According to PBEsol on r²SCAN geometries, Au-for-W substitution in amorphous W64B20N16 (unweighted average over sites) (remark: not checked against measurements; a learned potential made the glass; only 2 sites gave a value; sites were chosen for an easy hop of the host's atom) has a binding energy to a neighboring W vacancy (positive = attractive) of 0.64 eV, a jump barrier into an adjacent tungsten vacancy of 0.33 eV and a vacancy-assisted diffusion activation energy measured from the W self-diffusion value (difference of migration barriers, less the binding to the vacancy) of -0.90 eV.